Simulation summary

| compound | space group | method | remark | mixing enthalpy with respect to P3m1 BaMg2SbBi and P3m1 BaMg2AsBi [meV atom⁻¹] |
|---|---|---|---|---|
| Ba2Mg4SbAsBi2 | Cm | r²SCANh | doubtful: it includes the strain energy of another functional's geometry | 3.586 |